Simulation summary

Within PBE0-D3(BJ)//ωB97X-D3(BJ), the gas-phase dissociative ionization e⁻ + CH2=CMeCOOMe → CH3OC(O)CCH2⁺ (rearranged) + CH3 + 2 e⁻ (parent molecule: methyl methacrylate) is found to have a thermochemical threshold energy at 0 K of 12.33 eV.